| formula | space group | method | result | experiment |
|---|---|---|---|---|
| TaNb | Fd-3m | DFT-r2SCAN | reflectance dip wavelength 590 nm; reflectance at the local minimum of the reflection spectrum 43 % | - |
| LaPdAgSn2 | P4/nmm | DFT-r2SCAN | minimum palladium–tin bond distance d_min 2.61 Å; minimum silver–tin bond distance d_min 2.79 Å; minimum lanthanum–tin bond distance d_min 3.47 Å | - |
| Nd3RuO7 | Amm2, #38 | DFT-r2SCAN | electron effective mass along a 1.1 m₀; me* along b 5.1 m₀; effective electron mass in the c direction 9.9 m₀ | - |
| La8As4Se3S | R-3m, #166 | r²SCAN+rVV10 | atomic volume 28.4 Å3/atom | - |
| MgNiIn | Pnma | DFT-r2SCAN | mean Bader effective charge QB of Mg 1.52 e; mean Bader effective charge QB of Ni -1.13 e; mean Bader effective charge QB of In -0.39 e | - |
| K2Co(SeO4)2·6H2O Tutton's salt | - | r²SCAN+U | Co magnetic moment 2.63 μB | - |
| SnS | Fddd | r²SCAN+rVV10 | heat of formation -0.46 eV atom⁻¹ | SnS (Pnma): formation enthalpy = -105 kJ/mol |
| BaPtSn3 | I4mm, #107 | DFT-r2SCAN | real part of the dielectric function at 633 nm 1.8; imaginary dielectric function ε2(633 nm) 23 | - |
| La4OsPtBr2 | P2/m, #10 | r²SCAN+rVV10 | imaginary part of the interband dielectric function at 0.5 eV 37; imaginary part of the interband dielectric function at 0.75 eV 24; imaginary part of the interband dielectric function at 1 eV 11; imaginary part of the interband dielectric function at 1.25 eV 7.5; imaginary part of the interband dielectric function at 1.5 eV 6.4; imaginary part of the interband dielectric function at 2 eV 7.9 | - |
| Cs2V2O6·H2O | Pbcm, #57 | DFT-r2SCAN | H quadrupolar coupling constant CQ (absolute value) 0.251 MHz; highest-frequency H NQR line 0.195 MHz | - |
| NiAuZn3 | P21/m | DFT-r2SCAN | mean Bader effective charge QB of Ni -0.21 e; mean Bader effective charge QB of Au -0.66 e; mean Bader effective charge QB of Zn 0.29 e | - |
| Zr5Ge3P | P63/mcm, #193 | DFT-r2SCAN | heat of formation -1.06 eV atom⁻¹ | - |